Calculated properties

B3As2Sb in I-4m2, at 5 GPa
functional: r²SCAN
lowest optical phonon frequency at Γ (imaginary shown as negative): 139.8 1/cm
mean κ_lat (T = 300 K): 343.1 W m⁻¹ K⁻¹
κL perpendicular to c at 300 K: 416.4 W m⁻¹ K⁻¹
mean phonon thermal conductivity κph at 300 K, excluding phonon-isotope scattering: 421.7 W m⁻¹ K⁻¹

monoclinic PdPtSe4 in P2_1/c, +3% biaxial strain in the (001) plane
functional: rVV10
lowest optical phonon frequency at Γ (imaginary shown as negative): 26.01 1/cm

4H-SnS2 in P63mc, +0.75% shear strain between [1-100] and [11-20]
functional: rVV10
lowest optical phonon frequency at Γ (imaginary shown as negative): 28.30 1/cm

Zn5Se3STe in Cm
functional: r²SCAN
lowest optical phonon frequency at Γ (imaginary shown as negative): 50.25 1/cm
orientationally averaged electronic relative permittivity εr,∞: 6.554
directionally averaged long-wavelength refractive index: 2.560

BaCaAg2P2 in P-3m1
functional: GGA-PBEsol
lowest optical phonon frequency at Γ (imaginary shown as negative): 69.64 1/cm

monoclinic Pt3SnTe8 in C2/m
functional: r²SCAN+D3(BJ)
lowest optical phonon frequency at Γ (imaginary shown as negative): 31.26 1/cm

triclinic Ga3S2SeTe3Tl3 in P1
functional: rVV10
lowest optical phonon frequency at Γ (imaginary shown as negative): 25.81 1/cm

trigonal CuIO6Sr in P312, +0.75% uniaxial strain along [1-100]
functional: HISS
lowest optical phonon frequency at Γ (imaginary shown as negative): 126.2 1/cm

LaFe2Ge2 in I4/mmm, +1.6% uniaxial strain along [100], other dimensions held
functional: GGA-PBEsol
lowest optical phonon frequency at Γ (imaginary shown as negative): 113.4 1/cm

anatase-type O2Sn in I4_1/amd
functional: r²SCAN
lowest optical phonon frequency at Γ (imaginary shown as negative): 150.8 1/cm

trigonal As2Ge2Te5 in P-3m1
functional: LDA
lowest optical phonon frequency at Γ (imaginary shown as negative): -35.29 1/cm

trigonal Cd3Ni2 in P-3m1, on the lattice of Pd2Cd3
functional: HSE
lowest optical phonon frequency at Γ (imaginary shown as negative): 73.55 1/cm

orthorhombic Ge2La2ScZr in Immm
functional: HSE
lowest optical phonon frequency at Γ (imaginary shown as negative): 76.63 1/cm

Rb3P in P63/mmc
functional: GGA-PBEsol
lowest optical phonon frequency at Γ (imaginary shown as negative): 38.91 1/cm

tetragonal Ni2ReTi3 in P4/mmm, +3% uniaxial strain along [100]
functional: GGA-PBEsol
lowest optical phonon frequency at Γ (imaginary shown as negative): 96.09 1/cm

tetragonal AlBeGaSe4 in I-4, +1.6% biaxial strain in the (001) plane
functional: B3LYP+SOC
lowest optical phonon frequency at Γ (imaginary shown as negative): 97.82 1/cm

rhombohedral OTa in R-3m, at 16 GPa
functional: HISS
lowest optical phonon frequency at Γ (imaginary shown as negative): 284.0 1/cm

NaScH4 in Cmcm
functional: r²SCAN
lowest optical phonon frequency at Γ (imaginary shown as negative): -330.9 1/cm
orientationally averaged electronic relative permittivity εr,∞: 4.202
directionally averaged long-wavelength refractive index: 2.050

SnGe4SSe4 in R3m
functional: SevenNet-l3i5 (machine-learned potential)
lowest optical phonon frequency at Γ (imaginary shown as negative): 30.59 1/cm

Zr4TiMoN6 in P3m1
functional: GGA-PBEsol
lowest optical phonon frequency at Γ (imaginary shown as negative): 95.87 1/cm

hexagonal ordered CaHgSi0.5Ge0.5 in P-6m2
functional: r²SCAN
lowest optical phonon frequency at Γ (imaginary shown as negative): -63.45 1/cm

orthorhombic AgMg3Zn2 in Amm2
functional: GGA-PBEsol
lowest optical phonon frequency at Γ (imaginary shown as negative): 80.08 1/cm

monoclinic AsF6NS2 in C2/m, at 0.5 GPa
functional: PET-OMat-S+D3(BJ) (machine-learned potential)
lowest optical phonon frequency at Γ (imaginary shown as negative): 45.90 1/cm

BaPdIn in P-6m2
functional: LDA
lowest optical phonon frequency at Γ (imaginary shown as negative): 57.34 1/cm

rhombohedral Al3NiW2 in R-3m, -4.5% uniaxial strain along [0001], other dimensions held
functional: CHGNet 0.3.0 (machine-learned potential)
lowest optical phonon frequency at Γ (imaginary shown as negative): -28.34 1/cm

tetragonal CoGeTa in P4/nmm
functional: GGA-PBEsol
lowest optical phonon frequency at Γ (imaginary shown as negative): 93.57 1/cm

cubic AsPtRh in F-43m
functional: AM05
lowest optical phonon frequency at Γ (imaginary shown as negative): 165.7 1/cm

trigonal As3B4Ga2Sb3 in P3m1
functional: r²SCAN
lowest optical phonon frequency at Γ (imaginary shown as negative): 50.51 1/cm
mean κ_lat (T = 300 K): 45.30 W m⁻¹ K⁻¹
κL perpendicular to c at 300 K: 55.74 W m⁻¹ K⁻¹
mean phonon thermal conductivity κph at 300 K, excluding phonon-isotope scattering: 48.30 W m⁻¹ K⁻¹

trigonal HfSe6SnZr in P312, -1.5% biaxial strain in the (0001) plane
functional: PET-OMat-S+D3(BJ) (machine-learned potential)
lowest optical phonon frequency at Γ (imaginary shown as negative): 43.61 1/cm

orthorhombic In3Zr5 in Cmmm, on the lattice of Ti5In3
functional: r²SCAN
lowest optical phonon frequency at Γ (imaginary shown as negative): 69.41 1/cm

rhombohedral ordered In0.2Ga0.8As in R3m
functional: r²SCAN
lowest optical phonon frequency at Γ (imaginary shown as negative): 39.39 1/cm

tetragonal CaCl2Cs2I2 in I4/mmm, +3% uniaxial strain along [100]
functional: r²SCAN
lowest optical phonon frequency at Γ (imaginary shown as negative): 29.95 1/cm
orientationally averaged electronic relative permittivity εr,∞: 2.814
directionally averaged long-wavelength refractive index: 1.677